First-principles data

PBEsol run on Cs₃KP₂O₆F₂ in Pmn2₁, #31 finished: mean electron effective mass = 0.45 electron masses
PBE+D3 run on PbFCl-type SrFI finished: mean electron effective mass = 0.42 electron masses